Computed values

α-Al₂O₃, vacant O site paired with a vacant O site (VO–VO), charge +1, spin 1/2, about Ci symmetry, nucleus: O with 4 Al at 1.84 to 1.98 Å, 1.84 Å from the atom with the most spin, mean of 2 alike | DD-PBE0 on HSE06 geometries | ¹⁷O isotropic hyperfine coupling constant: -8.73 MHz | axial component of the ¹⁷O hyperfine tensor, (A∥ − A_iso)/2: -2.03 MHz | e²qQ/h for ¹⁷O: 2.15 MHz | local spin population from Voronoi analysis: 0.015 electrons
random hcp Ti0.917Al0.083 alloy | r2SCAN meta-GGA | lattice constant a: 2.917 Å | lattice constant c: 4.646 Å | mean first-neighbor Al-Al distance: 2.806 Å | average Al-Ti bond length, d_avg: 2.878 Å | mean first-neighbor Ti-Ti distance: 2.897 Å
one Cr atom on free-standing monolayer GaSe with one Se vacancy in the upper face | HSE06+rVV10 on r2SCAN+rVV10 geometries (remark: not checked against measurements; the highest hop lies on one face, not in the crossing; leaving the opening costs more) | Eb for penetration through the sheet, from the most stable site: 1.62 eV
a free-standing (110) film of 3 cation layers cut from α-PbO2-type (Pbcn) GeO2, indexed on a 4.3 × 5.3 × 4.8 Å cell, bare | PBEsol on r2SCAN+rVV10 geometries (remark: not checked against measurements) | surface energy σ (mean of both faces): 1.28 J m-2 | ΔE vs. bulk rutile (P42/mnm): 533.5 meV per cation | energy of the parent bulk crystal relative to bulk rutile (P42/mnm): 98.0 meV per cation | absolute electrostatic potential energy difference between the vacuum regions on either side of the slab: 0.00 eV
Ti(CH3CH(CH3)O)3(CH3C(CH3)O) adsorbed on Al-terminated γ-TiAl(110) | r2SCAN+rVV10//rev-vdW-DF2 (remark: the same calculation in rev-vdW-DF2 missed its lab check; the slab's lower magnetic state isn't used) | formation energy taking Ti(s), CH₄(g), H₂O(g) and H₂(g) as the reference states: 2.40 eV
molybdenum silicide (MoSi₂) [I4/mmm], free-standing [001] nanowire (d = 0.77 nm), periodic Mo₉Si₁₈ cell of 27 atoms, current parallel to the wire, at 300 K | PBEsol on rescaled r2SCAN geometries (remark: not checked against measurements) | ballistic conductance: 6.06 G₀ | conductance per unit cross-section in the ballistic limit: 1.02 ×10¹⁵ S/m² | per-area ballistic conductance ratio (G/A)/(G/A)_bulk: 7.27 | conductivity relative to bulk at the same constant relaxation time: 5.38
amorphous 2:3:1 indium-gallium-zinc oxide, Zn atom (neighbours O at 1.91, 1.96, 2.03 and 2.07 Å; nearest metal Ga at 2.98 Å), non-defective cell, melt-quench realization 1 | LAK ΔSCF on r2SCAN geometries (remark: not checked against measurements; a learned potential made the glass) | Zn 2p core-level shift (CLS) from the mean Zn binding energy in the pristine film: 0.42 eV
Ga(NMe2)3 adsorbed on hydroxylated wurtzite ZnO(10-10), with 3.0 terminal OH, 3.0 bridging OH and 3.0 H2O per nm², coverage 0.75 per nm², reacted: GaC6H19N3 (with H from the surface, on O) | rev-vdW-DF2//r2SCAN+rVV10 (remark: not checked against measurements; counts from the monomer, though the vapour can be largely dimers; other products may be lower) | reactive adsorption energy from the gas (negative if exothermic): -2.07 eV
amorphous ZrSiO4, one He atom, at one cell's bottleneck, in a ring of 3 Zr, 4 Si and 7 O atoms, centred 1.59 Å from the nearest atom of the undisturbed glass, closest contact He to O 2.08 Å, at the transition state | r2SCAN+rVV10 (remark: a learned potential made the glass) | harmonic vibrational frequency of the guest's highest mode with the glass atoms frozen: 730 cm⁻¹ | 2nd highest harmonic frequency of the guest (host atoms fixed): 240 cm⁻¹
α-cristobalite SiO2(101) with 4.9 single silanols per nm², C atom (in C6H19HfInN3O2; bonded to 3 H and N; 1.3 Å above the adsorbate-free surface's top heavy atom) of the adsorbed product of the step In-O-H* + Hf(NMe2)4 → In-O-Hf(NMe2)3* + HNMe2 (earlier: InMe3 binds at O-H and loses Me as CH4, then H2O replaces the grafted group's Me with OH, releasing CH4 (twice)), coverage 0.61 per nm² | r2SCAN+rVV10 (remark: the product may have lower forms) | smallest bond length d(C–H): 1.09 Å | largest bond length d(C–H): 1.10 Å | carbon–nitrogen bond length: 1.45 Å
amorphous oxide of In and Ga in the atomic ratio 3:1, O atom (bonded to 3 In and 1 Ga; 2.94 Å from the defect) at an O vacancy holding two H (charge +2; as one H on metal and a hydroxyl; the missing O was bonded to 3 In; nearest metals In at 1.8 Å, In at 2.2 Å, In at 2.3 Å, In at 3.7 Å and In at 3.7 Å) | HSE06 on r2SCAN geometries (remark: such values missed their lab check; a learned potential made the glass) | ¹⁷O C_Q: -2.58 MHz
L12 Ni3Sn [Pm-3m], r2SCAN structure | r2SCAN with spin–orbit coupling + Boltzmann transport with a constant relaxation time (remark: the same calculation in r2SCAN missed its lab check on Hall coefficients for a constant mean free path; the mean Hall coefficient's sign depends on the scattering that is assumed) | ordinary low-field Hall coefficient RH at 295 K (negative for electrons): -7.41 ×10⁻¹⁰ m³/C
product complex of the gas-phase reaction HfCp2Cl2 + SiH(NH2)3 → HfHCpCl2 + Si(NH2)3(cyclo[CHCHCHCHCH]), singlet; second reactant: a molecular model of a hydride on nitride; surface modeled: silicon nitride | ωB97X-D3(BJ) | distance between the Hf and C atoms whose bond is broken in the reaction: 3.95 Å | MBO(Hf–C) for the bond broken during the reaction: 0.02 | distance between the Si and H atoms whose bond is broken in the reaction: 2.87 Å | MBO(Si–H) for the bond broken during the reaction: 0.04 | Hf–H distance (bond formed in the reaction): 1.84 Å | Mayer bond index of the Hf-H bond that the reaction creates: 0.91
chlorine incorporated in place of oxygen in an amorphous oxide of In, Ga and Zn in the atomic ratio 3:2:1, oxygen position formerly bound to one zinc (2.01 Å) and two indium atoms (2.04, 2.10 Å) | HSE06 (relaxed in HSE06) (remark: a learned potential made the glass; not checked against measurements; one site in one model; the ion has left its site, so it's more like an interstitial near a neutral vacancy) | transition level ε(-/+) measured down from the CBM: -0.63 eV
the gas-phase abstraction Pt(CH3)2(cod) + H → Pt(cyclo[CH2CH2CHCHCH2CHCHCH])(CH3)2 + H2, cod: 1,5-cyclooctadiene | transition-state theory with Eckart tunneling on ωB97M-V//ωB97X-D3(BJ) (remark: not checked against measurements) | log10(k∞/k_coll) at 100 °C: -4.5 | log10(k∞/k_coll) at 200 °C: -4.0 | log10(k∞/k_coll) at 300 °C: -3.7 | log10(k∞/k_coll) at 400 °C: -3.4
gas-phase DEA reaction SiClBrI₂ + e⁻ → SiBrI₂ + Cl⁻ | r2SCAN-D4//ωB97X-D3(BJ) (remark: not checked against measurements) | thermochemical threshold Eth(0 K): 0.64 eV
Al-Re compound Al₆Re [Cmcm], randomly distributed Re vacancies, Re-site fraction 43%, overall site fraction 6.1/100 | DFT (PBEsol) (remark: the perfect host distorts too) | typical Re–Re NN distance: 4.50 Å | typical shortest Re–Al distance for each Re atom: 2.52 Å | typical Al–Al NN distance: 2.69 Å
O vacancy near an interface of the HfO₂/SiO₂/Si(110) stack, 1.6 Å into the amorphous SiO2 from interface 2, the first interface of SiO2 with HfO2, at a site bonded to 2 Si | TASK (remark: one site in one model; not converged with the cell's size; the same calculation in HSE06 missed its lab check) | effective correlation energy U_eff at charge state +1: -2.75 eV
Ru-Al compound RuAl [Pm3̄m], V_Al–Cl complex | PBEsol on rescaled r2SCAN geometries (remark: not checked against measurements; the lone vacancy reconstructs, with one Ru atom moved from its own site to a site of Al) | log10 of the vacancy-to-host-atom ratio at which half of the chlorine is trapped at 100 °C: -59.7 | log10 of the vacancy-to-host-atom ratio at which half of the chlorine is trapped at 400 °C: -33.1 | log10 of the vacancy-to-host-atom ratio at which half of the chlorine is trapped at 800 °C: -20.8
an extra Zn atom in hydrogenated amorphous silicon nitride (SiN:H) with 20% H, charge +1, Fermi level at mid-gap, mean over cells' lowest sites | r2SCAN+rVV10 on r2SCAN geometries (remark: not checked against measurements; the glass is a bond-switching model; the guest binds to a flaw of the glass in some cells) | solution energy with respect to elemental bulk Zn: 1.91 eV | solution energy relative to a free Zn atom: 0.22 eV
aqueous cleavage of the Zn-O bond of Zn(OH)(H2O)2-OIn(OH)2(H2O) (a cluster model of an oxide of In, Ga, Zn or Sn, such as IGZO or ITO) by H2O2 (keeping its O-O bond), 3 extra explicit H2O, [etchant] = 1 M, incoming ligand coordinates to the metal first | ωB97M-V/SMD//B3LYP-D4 (remark: this method missed its lab check; includes the metal's uptake of water; the metal may hold too few waters; forms with a further bridge, which can be much lower, were left out) | electronic energy of the pre-reaction complex with respect to the separated reactants: -77.7 kJ mol⁻¹ | Eel(TS1) − Eel(separated reactants) for Zn–O bond formation with 2 H transfers: -40.0 kJ mol⁻¹ | electronic energy of the uncleaved intermediate with a new non-water group attached to the metal, relative to the sum of the isolated reactant energies: -76.7 kJ mol⁻¹ | TS2 electronic energy (Zn-O bond breaks, vs. free reactants): -43.6 kJ mol⁻¹ | Eel(product complex) − Eel(separated reactants): -59.4 kJ mol⁻¹
the reaction CH3NC* + O* → CH2NC* + OH* on Ru(0001) | r2SCAN+rVV10//rev-vdW-DF2 (remark: not checked against measurements) | reaction energy for separately adsorbed reactants and products: 0.78 eV
atomic hydrogen adsorbed on the Ni–Si-terminated (111) surface of NiSi, axes b < a < c, 1.3 H atoms/nm², most stable site | rev-vdW-DF2 | H height above the topmost atoms of the clean surface: 1.49 Å | shortest H–Si distance: 1.51 Å | H Bader charge: -0.58 e
second transition state in the aqueous oxidation of the In-As bond of In(OH)2(H2O)-AsH2 (a cluster model of InAs) by H2O2, 3 further explicit waters, etchant at 1 mol/L, multistep oxidation; at this point: 2 H transfers | ωB97M-V/SMD//B3LYP-D4 | In-As WBO (bond to leaving group): 0.60 | central In atomic charge (IAO): 1.44 e | charge of the departing As atom in the intrinsic atomic orbital basis: 0.78 e
amorphous Si₃N₄ with surface densities of 4.3 NH₂ and 4.3 NH per nm², reaction [C5H7O2]* + Mo(C6H6)2 → [C5H7O2]Mo(C6H6)* + C6H6 at a full inhibitor layer of acetylacetone (enol) (bound by Hacac + NH2* → C5H7O2* + NH3; 3.4 per nm²), less one molecule per cell,, A = 1.16 nm², P = 10 Pa | transition-state theory on r2SCAN+rVV10 (remark: not checked against measurements; a structure isn't fully relaxed; from a constrained structure, not a true saddle; its edge-sharing tetrahedra may be unusually reactive; one patch of a glass that a learned potential made; the slab has a lower form; with estimated vibrations) | log10 of the reactive sticking probability at 250 °C: -10.8
amorphous InGaZnO4, O atom (bonded to 2 Ga and 1 Zn; 2.79 Å from the defect) at an O vacancy holding one H (charge +1; as H on metal; the missing O was bonded to 3 In and 1 Ga; nearest metals In at 2.1 Å, In at 2.2 Å, Ga at 2.3 Å, In at 2.3 Å and Ga at 3.3 Å) | HSE06 on r2SCAN geometries (remark: such values missed their lab check; a learned potential made the glass) | ¹⁷O C_Q: 5.67 MHz
tetragonal (P42/nmc) HfO2, clamped to the polar phase's (001) plane at +1% biaxial strain, in its own lowest orientation | r2SCAN meta-GGA (remark: not checked against measurements) | computed band gap Eg: 5.27 eV
diamond (C), substitutional H (HC), under the most favourable growth conditions for the dopant, Δμ_H = -0.71 eV and Δμ_C = 0.12 eV relative to the elemental phases | r2SCAN with HSE06 band edges (remark: an unsure finite-size correction; not checked against measurements) | formation energy in the -2 charge state with the Fermi level at the valence band maximum: 13.14 eV | formation energy in the -3 charge state with the Fermi level at the valence band maximum: 18.80 eV
the gas-phase reaction SiF3(OPh) → SiF3 + OPh | ωB97M-V//PBE0-D3(BJ) (remark: not checked against measurements) | bond dissociation energy at 298 K (as an enthalpy): 449.0 kJ mol⁻¹ | reaction free energy at 298 K and 1 bar: 396 kJ mol⁻¹ | reaction free energy at 500 K and 1 bar: 357 kJ mol⁻¹ | reaction free energy at 700 K and 1 bar: 319 kJ mol⁻¹
thermal atomic layer deposition of IrSi on the silicon-terminated (011) surface of IrSi (lattice constants b < a < c) from Ir(acac)(CO)₂ followed by Si₃H₈, doses: 10 Pa for 2 s then 100 Pa for 10 s, with 5 s purges, acac: acetylacetonate | a mean-field microkinetic model on r2SCAN+rVV10//rev-vdW-DF2 (worse than guessing on published processes) (remark: this model missed its lab check; growth from the precursor alone may be false; the precursor already loosens a ligand as it lands; the model has no sink for the precursor's carbon, so any that stays limits growth; saturation is unsure, as dense layers rebuild the surface; self-limited growth, off the film's composition, with solid SiO2 favoured; growth that counts as self-limited may still rise with the dose) | net Ir growth per cycle at 300 °C: 0.81 atoms/nm² | net Si growth per cycle at 300 °C: 1.3 atoms/nm² | net Ir growth per cycle at 400 °C: 14 atoms/nm² | net Si growth per cycle at 400 °C: 24 atoms/nm²
MoCl₅ + Si₂H₆ → MoHCl₄ + SiH₃SiH₂Cl TS (ligand exchange, gas phase), doublet pathway | ωB97X-D3(BJ) | absolute value of the imaginary frequency: 136 cm⁻¹ | length of the extra molybdenum-silicon bond connecting the two reaction partners: 3.07 Å | MBO of the extra Mo–Si bond between the two reactants: 0.26 | q_Hirshfeld (first reactant fragment): -0.01 e | net unpaired spin population on the atoms from the first reactant: 1.01
indium antimonide (InSb) [F4̄3m], Sb-site N at the (111) ISF, q = 0 | PBEsol on rescaled r2SCAN geometries (VASP) (remark: not checked against measurements; the reference site may not be converged) | ΔE_seg (site adjacent to the fault plane, nearest position, negative = segregation favored): 0.011 eV